Within r2SCAN ΔSCF on HSE06 geometries, an In atom (bonded to 5 O at 2.08 to 2.24 Å; 2.5 Å from the defect's centre; 7.0 Å into the amorphous In3GaZn2O8 from the other interface) at an O vacancy with added 2 H (charge +4; 6.8 Å into the amorphous In3GaZn2O8 from the interface) in a stack of amorphous Al2O3 on amorphous In3GaZn2O8 (remark: atoms' shifts narrowly missed their lab check; one small model of the interface; includes a wider rearrangement of the stack; an unsure alignment; the passivant doesn't stay bonded at the defect; the defect has rebonded away from its first site) is found to have a change in the same atom's In 3d binding energy on introducing the defect of 1.34 eV.
An In atom (neighbours O at 2.08, 2.11, 2.14 and 2.33 Å; H at 1.81 Å; nearest metal In at 3.28 Å; 1.81 Å from the defect) at an O vacancy holding two H (charge 0; as two H on metals; the missing O was bonded to 4 In; nearest metals In at 2.0 Å, In at 2.2 Å, In at 2.3 Å, In at 2.4 Å and In at 3.3 Å) in amorphous In2O3 was studied in LAK ΔSCF on r2SCAN geometries (remark: not checked against measurements; a learned potential made the glass), where its In 3d core-level binding energy shift relative to the In average in the defect-free film equals -0.16 eV.
Within r2SCAN ΔSCF, an In atom (neighbours O at 2.04, 2.15, 2.17, 2.19, 2.22 and 2.35 Å; nearest metal Ga at 2.99 Å) in amorphous InGaZnO_x (In/Ga/Zn molar ratio 1/4/1) (defect-free, quenched sample 6) (remark: not checked against measurements; a learned potential made the glass) is found to have an In 3d core-level binding energy shift relative to the In average in the defect-free film of -0.36 eV.
In on Cd's site next to interstitial H in zinc-blende CdTe [F-43m] (charge 0, atom: In with 1 H at 1.78 Å and 4 Te at 2.83 to 3.57 Å, part of the defect) was studied in PBEsol ΔSCF on r2SCAN geometries (remark: such values missed their lab check, which had only other elements), where its In 3d core-level binding energy shift relative to substitutional In on the Cd site in charge state +1 equals -0.76 eV.
An In atom (with a share of the trapped electrons; neighbours O at 2.18, 2.21, 2.25 and 2.56 Å; nearest metal In at 3.06 Å; 3.71 Å from the defect) at interstitial H (charge -1; as a hydroxyl; nearest metals Ga at 2.4 Å, In at 2.8 Å, Ga at 2.9 Å, Ga at 3.1 Å and Ga at 3.4 Å) in amorphous indium-gallium oxide (1:2 In:Ga) was studied in LAK ΔSCF on r2SCAN geometries (remark: not checked against measurements; a learned potential made the glass; metals trap two of the electrons, and in HSE06 such forms are almost never as stable as charge +1; without the cell's charged background, about 0.2 eV higher per unit of positive charge), where its In 3d core-level binding energy shift relative to the In average in the defect-free film equals -0.41 eV.
Within LAK ΔSCF on r2SCAN geometries, an In atom (with a share of the trapped electrons; neighbours O at 2.18, 2.19, 2.28, 2.31 and 2.52 Å; nearest metal In at 2.91 Å; 1.89 Å from the defect) at an O vacancy with one H 2.5 Å away (charge -1; as H on metal; the missing O was bonded to 2 In, 1 Ga and 1 Zn; the metals nearest to the vacant site are In at 1.8 Å, In at 1.9 Å, In at 2.7 Å, In at 3.3 Å and Ga at 3.6 Å) in amorphous In-Ga-Zn oxide (In:Ga:Zn = 5:1:3) (remark: not checked against measurements; a learned potential made the glass; it may ionize in a larger cell; metals trap two of the electrons, and in HSE06 such forms are almost never as stable as charge +1; without the cell's charged background, about 0.2 eV higher per unit of positive charge) is found to have an In 3d core-level binding energy shift relative to the In average in the defect-free film of -0.39 eV.
Within HSE06 ΔSCF on r2SCAN geometries, an In atom (with a share of the trapped electrons; neighbours O at 2.21, 2.26, 2.34 and 2.54 Å; nearest metal Ga at 3.19 Å; 1.75 Å from the defect) at an O vacancy (charge 0; the missing O was bonded to 1 In, 1 Ga and 1 Zn; nearest metals In at 1.8 Å, Ga at 2.5 Å, Zn at 2.6 Å, Zn at 2.7 Å and In at 3.3 Å) in amorphous In-Ga-Zn oxide (In:Ga:Zn = 3:2:1) (remark: not checked against measurements; a learned potential made the glass; it may ionize in a larger cell) is found to have an In 3d core-level binding energy shift relative to the In average in the defect-free film of -1.05 eV.
Within HSE06 ΔSCF on r2SCAN geometries, an In atom (neighbours O at 2.00, 2.13 and 2.15 Å; H at 1.73 Å; nearest metal Zn at 3.29 Å; 1.73 Å from the defect) at an O vacancy with one H 3.5 Å away (charge -1; as H on metal; the missing O was bonded to 3 In and 1 Zn; the metals nearest to the vacant site are Zn at 1.5 Å, Zn at 1.7 Å, Zn at 1.8 Å, Zn at 2.4 Å and Zn at 3.2 Å) in InGaZnO4 in the amorphous state (remark: not checked against measurements; a learned potential made the glass; metals trap two of the electrons, and in HSE06 such forms are almost never as stable as charge +1; includes a lasting rearrangement of the glass; without the cell's charged background, about 0.2 eV higher per unit of positive charge) is found to have an In 3d core-level binding energy shift relative to the In average in the defect-free film of -0.13 eV.
Within HSE06 ΔSCF on r2SCAN geometries, an In atom (with a share of the trapped electrons; neighbours O at 2.17, 2.19, 2.24 and 2.30 Å; nearest metal In at 2.86 Å; 5.88 Å from the defect) at interstitial H (charge -1; as a hydroxyl; nearest metals In at 2.6 Å, In at 2.6 Å, In at 2.8 Å, In at 2.9 Å and In at 3.3 Å) in amorphous In-Ga oxide (In:Ga = 2:1) (remark: not checked against measurements; a learned potential made the glass; metals trap two of the electrons, and in HSE06 such forms are almost never as stable as charge +1; without the cell's charged background, about 0.2 eV higher per unit of positive charge) is found to have an In 3d core-level binding energy shift relative to the In average in the defect-free film of -0.43 eV.
Within PBEsol ΔSCF on HSE06 geometries, an In atom (bonded to 5 O at 2.11 to 2.47 Å and 1 N at 2.17 Å; bonded to the added N; 0.6 Å into the amorphous Al2O3 from the interface) at an O vacancy with added N (charge +4; spin moment 1 μB; 1.5 Å into the amorphous Al2O3 from the interface) in a stack of a-Al2O3/a-InGaZnO4 stack (remark: atoms' shifts narrowly missed their lab check; one small model of the interface; the mean of any spin-split line; includes a wider rearrangement of the stack; an unsure alignment; atoms move off their sites) is found to have a change in the same atom's In 3d binding energy on introducing the defect of 0.51 eV.
An In atom (neighbours O at 2.07, 2.14, 2.14, 2.17 and 2.26 Å; nearest metal In at 3.25 Å; 2.89 Å from the defect) at interstitial H (charge +1; as a hydroxyl; nearest metals Ga at 2.7 Å, In at 2.7 Å, In at 2.8 Å, In at 2.9 Å and In at 3.0 Å) in amorphous InGaZnO_x (In/Ga/Zn molar ratio 4/1/1) was studied in LAK ΔSCF on r2SCAN geometries (remark: not checked against measurements; a learned potential made the glass; includes a lasting rearrangement of the glass; without the cell's charged background, about 0.2 eV higher per unit of positive charge), where its In 3d core-level binding energy shift relative to the In average in the defect-free film equals 0.63 eV.
Within HSE06 ΔSCF on r2SCAN geometries, an In atom (with a share of the trapped electrons; neighbours O at 2.06, 2.06, 2.15 and 2.41 Å; nearest metal In at 2.83 Å; 4.22 Å from the defect) at interstitial H (charge -1; as a hydroxyl; nearest metals In at 2.6 Å, In at 3.0 Å, In at 3.0 Å, In at 3.3 Å and In at 3.3 Å) in amorphous indium-zinc oxide (5:1 In:Zn) (remark: not checked against measurements; a learned potential made the glass; the structure isn't a minimum in HSE06; it may ionize in a larger cell; metals trap two of the electrons, and in HSE06 such forms are almost never as stable as charge +1; includes a lasting rearrangement of the glass; without the cell's charged background, about 0.2 eV higher per unit of positive charge) is found to have an In 3d core-level binding energy shift relative to the In average in the defect-free film of -0.66 eV.
An In atom (with a share of the trapped electrons; neighbours O at 2.12, 2.16, 2.30 and 2.32 Å; nearest metal Ga at 2.66 Å; 1.63 Å from the defect) at an O vacancy holding one H (charge -1; as H on metal; the missing O was bonded to 1 In, 1 Ga and 2 Zn; nearest metals In at 1.6 Å, Ga at 1.6 Å, Zn at 2.5 Å, Ga at 2.9 Å and Zn at 2.9 Å) in amorphous InGaZnO_x (In/Ga/Zn molar ratio 1/1/2) was studied in LAK ΔSCF on r2SCAN geometries (remark: not checked against measurements; a learned potential made the glass; metals trap two of the electrons, and in HSE06 such forms are almost never as stable as charge +1; without the cell's charged background, about 0.2 eV higher per unit of positive charge), where its In 3d core-level binding energy shift relative to the In average in the defect-free film equals -0.43 eV.
Within r2SCAN ΔSCF, an In atom (neighbours O at 2.08, 2.10, 2.18 and 2.20 Å; H at 1.76 Å; nearest metal Ga at 2.98 Å; 1.76 Å from the defect) at interstitial H (charge -1; as H on metal; nearest metals In at 1.8 Å, Ga at 2.5 Å, Ga at 2.7 Å, Ga at 2.9 Å and Ga at 3.0 Å) in amorphous indium-gallium oxide (1:5 In:Ga) (remark: not checked against measurements; a learned potential made the glass; usually not the lowest form at this charge; without the cell's charged background, about 0.2 eV higher per unit of positive charge) is found to have an In 3d core-level binding energy shift relative to the In average in the defect-free film of -0.60 eV.
Within LAK ΔSCF on r2SCAN geometries, an In atom (neighbours O at 2.07, 2.09, 2.15, 2.17 and 2.24 Å; nearest metal Ga at 3.14 Å; 3.64 Å from the defect) at an O vacancy (charge +2; the missing O was bonded to 2 Ga and 1 Zn; nearest metals Ga at 1.8 Å, Zn at 1.9 Å, Ga at 2.7 Å, Ga at 2.7 Å and Ga at 3.4 Å) in amorphous InGaZnO_x (In/Ga/Zn molar ratio 2/1/1) (remark: not checked against measurements; a learned potential made the glass; without the cell's charged background, about 0.2 eV higher per unit of positive charge) is found to have an In 3d core-level binding energy shift relative to the In average in the defect-free film of 0.18 eV.
An In atom (neighbours O at 2.08, 2.11, 2.24, 2.26, 2.27 and 2.29 Å; nearest metal In at 3.07 Å; 2.6 Å from the defect) at interstitial H (charge +1; as a hydroxyl; nearest metals In at 2.4 Å, Zn at 2.5 Å, In at 2.6 Å, In at 2.7 Å and In at 3.0 Å) in amorphous InGaZnO_x (In/Ga/Zn molar ratio 5/1/6) was studied in r2SCAN ΔSCF (remark: not checked against measurements; a learned potential made the glass; without the cell's charged background, about 0.2 eV higher per unit of positive charge), where its In 3d core-level binding energy shift relative to the In average in the defect-free film equals 0.30 eV.
Within HSE06 ΔSCF, an In atom (bonded to 1 O at 2.07 Å and 2 P at 2.46 to 2.55 Å; 0.0 Å from the defect's centre; 0.9 Å into the InP from the interface) at an In dangling bond (backed by two P and one O) (charge +1; 0.9 Å into the InP from the interface) in a stack of Al2O3/In-terminated InP(001) (remark: atoms' shifts narrowly missed their lab check; one small model of the interface; includes a wider rearrangement of the stack) is found to have a change in the same atom's In 3d binding energy on introducing the defect of 1.01 eV.
An In atom (with a share of the trapped electrons; neighbours O at 2.07, 2.18, 2.28 and 2.38 Å; nearest metal Ga at 2.72 Å; 1.48 Å from the defect) at an O vacancy holding one H (charge -1; as H on metal; the missing O was bonded to 1 In and 3 Ga; nearest metals In at 1.5 Å, Ga at 1.7 Å, Ga at 2.1 Å, Ga at 2.7 Å and Ga at 3.0 Å) in amorphous In-Ga oxide (In:Ga = 1:1) was studied in LAK ΔSCF on r2SCAN geometries (remark: not checked against measurements; a learned potential made the glass; metals trap two of the electrons, and in HSE06 such forms are almost never as stable as charge +1; includes a lasting rearrangement of the glass; without the cell's charged background, about 0.2 eV higher per unit of positive charge), where its In 3d core-level binding energy shift relative to the In average in the defect-free film equals -0.63 eV.
Within HSE06 ΔSCF on r2SCAN geometries, an In atom (with a share of the trapped electrons; neighbours O at 2.15, 2.17, 2.23 and 2.23 Å; nearest metal In at 2.78 Å; 4.21 Å from the defect) at interstitial H (charge -1; as a hydroxyl; nearest metals Ga at 2.3 Å, Zn at 2.5 Å, In at 2.6 Å, In at 2.8 Å and Zn at 2.8 Å) in amorphous InGaZnO_x (In/Ga/Zn molar ratio 3/1/2) (remark: not checked against measurements; a learned potential made the glass; it may ionize in a larger cell; metals trap two of the electrons, and in HSE06 such forms are almost never as stable as charge +1; without the cell's charged background, about 0.2 eV higher per unit of positive charge) is found to have an In 3d core-level binding energy shift relative to the In average in the defect-free film of -0.70 eV.
Within HSE06 ΔSCF, an In atom (bonded to 5 O at 2.07 to 2.48 Å and 1 N at 2.12 Å; bonded to the added N; 0.3 Å into the amorphous InGaZnO4 from the interface) at an O vacancy with added N (charge +1; 1.6 Å into the amorphous SiO2 from the interface) in a stack of model 2 of an amorphous SiO2 film on amorphous InGaZnO4 (remark: atoms' shifts narrowly missed their lab check; one small model of the interface) is found to have a change in the same atom's In 3d binding energy on introducing the defect of 0.29 eV.
Within LAK ΔSCF on r2SCAN geometries, an In atom (neighbours O at 2.11, 2.12, 2.13, 2.17 and 2.23 Å; nearest metal In at 3.15 Å; 3.25 Å from the defect) at interstitial H (charge +1; as a hydroxyl; nearest metals Zn at 2.3 Å, Zn at 2.4 Å, In at 2.7 Å, Zn at 2.9 Å and Zn at 3.2 Å) in amorphous indium-zinc oxide (1:3 In:Zn) (remark: not checked against measurements; a learned potential made the glass; includes a lasting rearrangement of the glass; without the cell's charged background, about 0.2 eV higher per unit of positive charge) is found to have an In 3d core-level binding energy shift relative to the In average in the defect-free film of 0.03 eV.
The S–H complex (S_As–H_i) in CuAu-I ordered In0.5Ga0.5As (In and Ga in alternate (001) planes (the real alloy is mostly random), charge 0, atom: In with 1 S at 2.57 Å and 3 As at 2.61 to 2.63 Å, 2.6 Å from the defect) was studied in PBEsol ΔSCF on r2SCAN geometries (remark: such values missed their lab check, which had only other elements; one k-point can split like atoms by about 0.3 eV), where its In 3d binding energy shift with respect to the pristine bulk equals 0.24 eV.
An In atom (with a share of the trapped electrons; neighbours O at 2.18, 2.18 and 2.24 Å; nearest metal Zn at 2.56 Å; 1.91 Å from the defect) at an O vacancy holding one H (charge -1; as H on metal; the missing O was bonded to 2 In and 2 Zn; nearest metals Zn at 1.9 Å, In at 1.9 Å, Zn at 2.4 Å, In at 2.6 Å and Zn at 3.0 Å) in amorphous indium-zinc oxide (1:2 In:Zn) was studied in LAK ΔSCF on r2SCAN geometries (remark: not checked against measurements; a learned potential made the glass; it may ionize in a larger cell; metals trap two of the electrons, and in HSE06 such forms are almost never as stable as charge +1; without the cell's charged background, about 0.2 eV higher per unit of positive charge), where its In 3d core-level binding energy shift relative to the In average in the defect-free film equals -0.45 eV.